First-principles data

According to rSCAN, ordered In₀.₂₅Al₀.₇₅Sb in P4̄3m has a calculated minimum direct band gap of 1.223 eV.
According to PBEsol, TaHfC₂ in P4/mmm has an elastic modulus C13 of 113.9 GPa, an elastic modulus C33 of 692.3 GPa, an elastic modulus C44 of 192.2 GPa, a Poisson's ratio (Voigt–Reuss–Hill average) of 0.203, a longitudinal wave speed cL in a polycrystal of 6.574 km/s and a speed of sound (shear waves, polycrystal) of 4.013 km/s.
At the PBEsol level, B2 YZn (biaxial ε∥ = +1%, (001) plane) shows a mean density of states in a window of roughly ±0.2 eV centred on EF of 1.134 states/eV per atom, a mean Fermi velocity ⟨vF⟩ of 2.915 10⁵ m/s, an isotropically averaged Drude plasma energy of 4.125 eV, an unscreened plasma energy in the basal plane of 4.199 eV, a bare c-axis plasma frequency ωp,c of 3.972 eV and a ρ0λ averaged over transport directions of 10.30 10⁻¹⁶ Ω m².
At the PW91 level, WSi in Pm-3m (remark: doubtful) shows a mean Fermi velocity ⟨vF⟩ of 4.486 10⁵ m/s.